r2SCAN on r2SCAN+rVV10 geometries gives a freestanding (011)-oriented Hf0.5Zr0.5O2 thin film 4 cation layers thick, cut from the ferroelectric orthorhombic Pca2_1 phase (polar axis c, Hf and Zr in alternate planes, with 1 × (OH⁻ added on the positive face and H⁺ added on the negative face) per 37 Å² cell) (remark: not checked against measurements) an E_surf (mean of both faces, relative to the crystal and free H2O at 0 K) of 1.08 J/m², an excess energy over the bulk monoclinic (P21/c) polymorph and free H2O molecules at 0 K of 686.0 meV per cation, a parent-crystal ΔE vs. bulk monoclinic (P21/c) of 54.6 meV per cation and a ΔE per surface charge pair added by H2O uptake, vs. the bare slab (negative if favorable) of -3.269 eV. r2SCAN on r2SCAN+rVV10 geometries gives a freestanding (010)-oriented ZrO2 thin film 6 cation layers thick, cut from the ferroelectric orthorhombic Pca2_1 phase (polar axis c, with 2 × (O replaced by NH) on each face per 27 Å² cell) (remark: not checked against measurements) an E_surf (mean of both faces, relative to the crystal and free NH3 and H2O at 0 K) of 3.00 J/m², an E_form referenced to monoclinic P21/c bulk and free molecular NH3 and H2O at 0 K of 886.2 meV per cation, a parent-crystal ΔE vs. bulk monoclinic (P21/c) of 50.0 meV per cation and a reaction energy ΔE per replacement of O with NH on the pristine film, consuming NH3 and releasing H2O (negative if favourable) of 0.950 eV. one-shot HSE06 on r2SCAN+rVV10 orbitals and geometries gives a freestanding (101)-oriented HfO2 thin film 6 cation layers thick, cut from the ferroelectric orthorhombic Pca2_1 phase (polar axis c, with 1 × (OH⁻ added on the positive face and H⁺ added on the negative face) per 36 Å² cell) (remark: not checked against measurements) an E_surf (mean of both faces, relative to the crystal and free H2O at 0 K) of 1.25 J/m², an excess energy over the bulk monoclinic (P21/c) polymorph and free H2O molecules at 0 K of 546.3 meV per cation, a parent-crystal ΔE vs. bulk monoclinic (P21/c) of 71.9 meV per cation and a ΔE per surface charge pair added by H2O uptake, vs. the bare slab (negative if favorable) of -3.089 eV. LDA on r2SCAN+rVV10 geometries predicts that an unsupported (110) nanosheet of 5 cation layers taken from the Pbcn polymorph of TiO2 (isostructural with α-PbO2) (indexed on a 4.5 × 5.5 × 4.9 Å cell, bare) (remark: not checked against measurements) has an E_surf (mean of both faces) of 1.20 J/m² and a magnitude of the vacuum-level offset between the two faces of 0.02 eV. LDA on r2SCAN+rVV10 geometries predicts that an isolated Al2O3(100) slab of 5 cation layers built from the θ phase (C2/m) (indexed on a 11.8 × 2.9 × 5.6 Å cell, bare) (remark: not checked against measurements) has an E_surf (mean of both faces) of 1.26 J/m², an energy relative to the bulk α (corundum, R-3c) phase of 384.3 meV per cation, an energy of the crystal that it was cut from relative to the bulk α (corundum, R-3c) phase of 127.8 meV per cation and a magnitude of the vacuum-level offset between the two faces of 2.47 eV.